Calculated properties

Compound  Theory  Remark  Result
glassy 61TiO2-31HfO2-8PbO (mol%)  r2SCAN+rVV10  a learned potential made the glass  constant-volume specific heat (harmonic approximation, 500 K) 0.489 J g⁻¹ K⁻¹; constant-volume specific heat (harmonic approximation, 600 K) 0.506 J g⁻¹ K⁻¹
glassy 46.7In2O3-20Ga2O3-33.3ZnO (mol%)  r2SCAN+rVV10  a learned potential made the glass; this method failed its lab check; its conductivities tend to be low  thermal conductivity (Allen-Feldman, 600 K) 0.875 W/m-K